Calculated properties

the reaction H2O* + I* → HI* + OH* on Al-terminated Ni2Al3(10-11) was studied in RPBE//rev-vdW-DF2 (remark: a lower minimum lies just before the saddle), where its activation barrier with respect to the separately adsorbed reactants equals 0.88 eV.

the elementary step Al(CH3)3Cl(ads) + ZrCl3(ads) → Al(CH3)2Cl(ads) + Zr(CH3)Cl3(ads) on Al-terminated D0_23 ZrAl3(110) was studied in RPBE//rev-vdW-DF2 (remark: the path's real top is probably higher; only an estimate, as no saddle converged), where its activation barrier with respect to the separately adsorbed reactants equals 0.21 eV.

the surface reaction AlH(CH3)2Cl(ads) + RuCl(CO)3(ads) → Al(CH3)2Cl(ads) + RuHCl(CO)3(ads) on Al/Ru-terminated RuAl(110) was studied in r2SCAN+rVV10//rev-vdW-DF2 (remark: the same calculation in rev-vdW-DF2 missed its lab check; the path's real top is probably higher; only an estimate, as no saddle converged; the slab's lower magnetic state isn't used), where its activation barrier with respect to the separately adsorbed reactants equals 2.18 eV.

cyclo[CCCHCHCHCH]* + O* → cyclo[CCCCHCHCH]* + OH* on Rh(100) was studied in r2SCAN+rVV10//rev-vdW-DF2 (remark: the same calculation in rev-vdW-DF2 missed its lab check), where its activation barrier with respect to the separately adsorbed reactants equals 1.30 eV.

MoF5* + H* → MoF4* + HF* on Mo(110) (10.7 H/nm² precoverage) (A = 1.12 nm²) was studied in optB88-vdW//rev-vdW-DF2 (remark: the same calculation in rev-vdW-DF2 missed its lab check on clean surfaces' barriers; an adsorbed state may be short-lived; only an estimate, as no saddle converged), where its activation barrier with respect to the separately adsorbed reactants equals 1.75 eV.

the step in which adsorbed CCH2CHCCCHCHC and adsorbed O react to give adsorbed CCHCHCCCHCHC and adsorbed OH on Ir(100) was studied in r2SCAN+rVV10//rev-vdW-DF2 (remark: the same calculation in rev-vdW-DF2 missed its lab check; a much lower path may exist), where its activation barrier with respect to the separately adsorbed reactants equals 1.56 eV.

the reaction TiBr4* + SiI3* → TiBr3* + SiBrI3* on TiSi2(131) (C54) with a mixed Si/Ti termination (axis convention a < b < c) was studied in RPBE//rev-vdW-DF2 (remark: a reactant or product has no intact minimum; further bonds break past the saddle), where its activation barrier with respect to the separately adsorbed reactants equals 1.26 eV.

Within rev-vdW-DF2, the reaction Ru(Me-amd)2(CO)2* + H* → Ru(Me-amd)(CO)2* + HMe-amd* on Ru(0001) precovered with 5.0 H per nm² (1.59 nm² cell, HMe-amd: N,N'-dimethylacetamidine, Me-amd: N,N'-dimethylacetamidinate) (remark: this method missed its lab check on clean surfaces' barriers; the barrier may be far too high, as the path may not begin at the reactant's lowest pose; the saddle has no imaginary mode on a rigid slab; the search may have missed a lower arrangement of the layer; the barrier may be too low, as DFT didn't follow the whole path; DFT didn't follow the whole path) is found to have an activation barrier with respect to the separately adsorbed reactants of 1.64 eV.

the surface reaction NH3(ads) + O(ads) → NH2(ads) + OH(ads) on Hf/N-terminated HfN(100) was studied in RPBE//rev-vdW-DF2 (remark: a lower minimum lies just before the saddle; the top lies below the separated reactants or products), where its activation barrier with respect to the separately adsorbed reactants equals -0.33 eV.